Calculated properties

| Crystal | Space group | Theory | Result |
|---|---|---|---|
| Rb2MnTiS4 | Fddd | r2SCAN+rVV10 | quadrupole coupling size (Mn) 31.2 MHz; highest NQR line (Mn) 9.14 MHz; field gradient Vzz (Ti) -2.26 ×10²¹ V/m²; field gradient's asymmetry (Ti) 0.43; quadrupole coupling size (Ti) 13.5 MHz; highest NQR line (Ti) 2.83 MHz |
| ordered MgHf0.5Ti0.5 | R3m, no. 160 | r2SCAN | quadrupole coupling size (Ti) 20.8 MHz; highest NQR line (Ti) 4.45 MHz |
| MgTi2Ir2 | P4/mbm, no. 127 | r2SCAN | quadrupole coupling size (Ti) 26.1 MHz; highest NQR line (Ti) 5.51 MHz |
| HfZrTiPd4As4 | Pm, no. 6 | r2SCAN | quadrupole coupling size (Zr) 13.4 MHz; highest NQR line (Zr) 4.01 MHz; field gradient Vzz (Ti) -1.20 ×10²¹ V/m²; field gradient's asymmetry (Ti) 0.46; quadrupole coupling size (Ti) 7.15 MHz; highest NQR line (Ti) 1.50 MHz |
| ScZrAu2 | P4/mmm, no. 123 | r2SCAN | quadrupole coupling size (Zr) 14.4 MHz; highest NQR line (Zr) 4.31 MHz |
| ZrNbGe | Pnma | r2SCAN | quadrupole coupling size (Nb) 16.1 MHz; highest NQR line (Nb) 2.68 MHz; field gradient Vzz (Ge) -3.59 ×10²¹ V/m²; field gradient's asymmetry (Ge) 0.32; quadrupole coupling size (Ge) 17.0 MHz; highest NQR line (Ge) 2.82 MHz |
| Ni9Ga2Sb | P4/mmm | r2SCAN | quadrupole coupling size (Sb) 63.6 MHz; highest NQR line (Sb) 19.1 MHz |
| RbCuPS4 | I4/mcm, no. 140 | r2SCAN+rVV10 | quadrupole coupling size (Cu) 12.8 MHz; highest NQR line (Cu) 6.50 MHz; field gradient Vzz (P) -0.59 ×10²¹ V/m²; field gradient's asymmetry (P) 0.00; field gradient Vzz (S) 16.6 ×10²¹ V/m²; field gradient's asymmetry (S) 0.59 |
| VCrAlC | R3m, no. 160 | r2SCAN | quadrupole coupling size (Cr) 3.14 MHz; highest NQR line (Cr) 1.75 MHz; field gradient Vzz (Al) -3.05 ×10²¹ V/m²; field gradient's asymmetry (Al) 0.06; quadrupole coupling size (Al) 10.8 MHz; highest NQR line (Al) 3.24 MHz |
| Rb2GaBS4 | Fddd | r2SCAN+rVV10 | quadrupole coupling size (Ga) 13.0 MHz; highest NQR line (Ga) 6.52 MHz; field gradient Vzz (B) -0.02 ×10²¹ V/m²; field gradient's asymmetry (B) 1; quadrupole coupling size (B) 0.020 MHz; highest NQR line (B) 0.012 MHz |
| quadruple perovskite PrCu3Ru4O12 | - | r2SCAN+U | quadrupole coupling size (Ru) 44.8 MHz; highest NQR line (Ru) 12.0 MHz; field gradient Vzz (O) -7.67 ×10²¹ V/m²; field gradient's asymmetry (O) 0.50; quadrupole coupling size (O) 4.75 MHz; highest NQR line (O) 1.36 MHz |
| Ba2La2Sb2O | I4/mmm | r2SCAN+rVV10 | quadrupole coupling size (La) 82.8 MHz; highest NQR line (La) 17.7 MHz; field gradient Vzz (Sb) -0.06 ×10²¹ V/m²; field gradient's asymmetry (Sb) 0.00; quadrupole coupling size (Sb) 0.726 MHz; highest NQR line (Sb) 0.218 MHz |
| Ta2MoTe6 | C2/m, no. 12 | r2SCAN+rVV10 | quadrupole coupling size (Mo) 5.28 MHz; highest NQR line (Mo) 1.51 MHz |
| ZrMnGa | Imma, no. 74 | r2SCAN | quadrupole coupling size (Mn) 21.3 MHz; highest NQR line (Mn) 5.88 MHz; field gradient Vzz (Ga) 5.29 ×10²¹ V/m²; field gradient's asymmetry (Ga) 0.72; quadrupole coupling size (Ga) 21.9 MHz; highest NQR line (Ga) 11.9 MHz |
| TaRuPt2 | I4/mmm | r2SCAN | quadrupole coupling size (Ru) 102 MHz; highest NQR line (Ru) 30.6 MHz |
| w-BN | P63mc | r2SCAN | quadrupole coupling size (N) 0.225 MHz; highest NQR line (N) 0.169 MHz |
| Am2TaVO6 | P21/c, no. 14 | r2SCAN+U | quadrupole coupling size (V) 0.567 MHz; highest NQR line (V) 0.110 MHz |
| Cr4ZnGeN2 | P-6m2 | r2SCAN | quadrupole coupling size (Ge) 76.4 MHz; highest NQR line (Ge) 12.7 MHz; field gradient Vzz (N) -0.59 ×10²¹ V/m²; field gradient's asymmetry (N) 0.83; quadrupole coupling size (N) 0.293 MHz; highest NQR line (N) 0.281 MHz |
| CaPd2Al | R-3m, no. 166 | r2SCAN | quadrupole coupling size (Pd) 116 MHz; highest NQR line (Pd) 34.8 MHz; field gradient Vzz (Al) 3.71 ×10²¹ V/m²; field gradient's asymmetry (Al) 0.00; quadrupole coupling size (Al) 13.1 MHz; highest NQR line (Al) 3.94 MHz |
| CuSc2B4O10 | P21/c, no. 14 | r2SCAN+U | quadrupole coupling size (Sc) 17.5 MHz; highest NQR line (Sc) 3.60 MHz |
| Y3Ni2B2N3 | I4/mmm, no. 139 | r2SCAN | quadrupole coupling size (B) 1.47 MHz; highest NQR line (B) 0.737 MHz |
| Cs2LiSrCl5 | Cmc21, no. 36 | r2SCAN+rVV10 | quadrupole coupling size (Sr) 30.6 MHz; highest NQR line (Sr) 4.93 MHz |
| cubic Mn3B7O13I boracite | - | r2SCAN+U | quadrupole coupling size (I) 7.80 MHz; highest NQR line (I) 2.34 MHz |
| HfZr2In | P4/mmm, no. 123 | r2SCAN | quadrupole coupling size (Zr) 12.6 MHz; highest NQR line (Zr) 3.79 MHz; field gradient Vzz (In) -0.97 ×10²¹ V/m²; field gradient's asymmetry (In) 0.00; quadrupole coupling size (In) 18.0 MHz; highest NQR line (In) 3.00 MHz |